DFT results

[TPSS] trigonal GeC (space group P3m1, no. 156), P_C (site 4 of 5), 1/15 substitution: computed widest gap near the Fermi level = 1.579 eV, computed gap between filled and empty levels = 0.000 eV
[r2SCAN meta-GGA] Sr2CaI6, neutral Ca vacancy in a sheet, 45-atom cell, from the pure elements: formation energy = 7.23 eV